Q: What does HISS give for interstitial H in amorphous In-Ga oxide (In:Ga = 1:2) (180-atom sample no. 8, Fermi level at the conduction band minimum, against ½H2) (remark: a learned potential made the glass; not checked against measurements)?
A: The formation energy E^f[X^q] of the lowest-energy site, q = +1 is -0.77 eV and the defect formation energy at the lowest-energy site (q = -1, only the hydride counted for q = -1) is 0.38 eV.

Q: What does r2SCAN give for an O atom (bonded to 3 In at 2.09 to 2.13 Å) in amorphous In-Zn oxide (In:Zn = 2:1) (defect-free, quenched sample 1) (remark: such values missed their lab check; a learned potential made the glass)?
A: The ¹⁷O quadrupole coupling constant (C_Q) is 3.68 MHz and the electric field gradient asymmetry parameter is 0.18.

Q: What does DD-RSH-CAM give for Cu_i in monoclinic HfO2 (remark: a lower state may be missing; less sure for a partly filled d or f shell; this method missed its lab check)?
A: The (2+/3+) charge transition level above the VBM is 0.50 eV, the (2+/3+) charge transition level below the CBM is 6.28 eV, the (+/2+) charge transition level above the VBM is 3.84 eV, the (+/2+) charge transition level below the CBM is 2.94 eV, the (−/+) charge transition level above the VBM is 5.69 eV and the (−/+) charge transition level below the CBM is 1.09 eV.

Task: estimate the PBE0-D3(BJ) result for gaseous LaCp2(SiH3).
Answer: shortest centre–ligand La–C bond length 2.744 Å, longest La-C bond length, centre to ligand 2.789 Å, La-Si internuclear separation (center-ligand) 3.037 Å, partial charge on the central La from IAO population analysis 1.01 e and Bader charge of the central La atom 1.76 e

Task: estimate the r2SCAN result for the N_O–Si_Ga center in InGaZnO4 [P2/m] (Ga and Zn ordered in rows, charge +2, C1 symmetry, local vibrational mode: the 2nd highest of 3) (remark: its lab check passed, but had no case like this).
Answer: change in harmonic wavenumber when the defect's silicon-28 atom is replaced by silicon-30 -11.6 cm-1 and isotopic shift in harmonic frequency on replacing the defect's ¹⁴N with ¹⁵N -3.3 cm-1

Task: estimate the ωB97M-V//ωB97X-D3(BJ) result for the gas-phase dissociative ionization e⁻ + GaH2(OiPr) → GaH(OiPr)⁺ + H + 2 e⁻ (remark: not checked against measurements).
Answer: thermochemical onset at 0 K 10.14 eV

Q: What does r2SCAN+rVV10//rev-vdW-DF2 give for MoCl2 [Cmce] (remark: not checked against measurements)?
A: The harmonic-phonon reaction free energy for formation from solid Mo and Cl2 gas (200 °C, 1 bar) is -0.917 eV per atom, the harmonic-phonon reaction free energy for formation from solid Mo and Cl2 gas (300 °C, 1 bar) is -0.862 eV per atom and the harmonic-phonon reaction free energy for formation from solid Mo and Cl2 gas (400 °C, 1 bar) is -0.808 eV per atom.

Task: estimate the PBEsol result for vacancy-compensated Dy-doped Pca2₁ HfO2, Dy on 6.25% of cation sites and vacancies on 1.56% of O sites (zero pressure, one Hf30Dy2O63 SQS).
Answer: direction-averaged clamped-strain static permittivity 22.4, long-axis (a) static dielectric constant, strain-clamped 19.9, static dielectric constant along b at fixed strain 24.2 and static relative permittivity εr along the polar c-axis at constant strain 23.1